Simulation summary

* Co3 Fe3 Ni2 [P4mm]: PBEsol+DMFT calculated band gap 0.00 eV
* Tl2HfCl4Br2 [C2/m]: DFT-HSE06 density 5.116 g/cm³, mean distance to the nearest neighbour 2.685 Å, lattice constant a 13.16 Å, lattice constant b 7.211 Å, lattice constant c 7.505 Å, β of the conventional cell 125.9 °
* Ge1 N1 Ti2 [P63/mmc], +6.75% shear deformation between [0001] and [1-100]: DFT-r2SCAN mean distance to the nearest neighbour 2.201 Å, shortest distance from Ge to its first shell of neighbours 2.611 Å, longest distance from Ge to its first shell of neighbours 3.030 Å
* Ca1 Cl2 I2 Rb2 [I4/mmm]: PET-MAD-S 1.6 (machine-learned potential) (remark: without LO-TO splitting) top optical phonon 281 cm-1
* Na2AlNiO4 [P2/m], at 6 GPa: DFT-r2SCAN (remark: not the ground state) largest spin moment on one atom 0.887 μB
* Li3AgI4 [Pmm2]: DFT-r2SCAN volume 33.5 Å³/atom
* As1 Ga6 P4 Sb1 [C222], constrained to the In6P4SbAs lattice: B3LYP calculated smallest direct gap 0.417 eV
* Ge1 Mg2 Si1 Sr2 [P21/m]: OFR2 (remark: doubtful: it includes the strain energy of another functional's geometry) energy of formation -0.53 eV/atom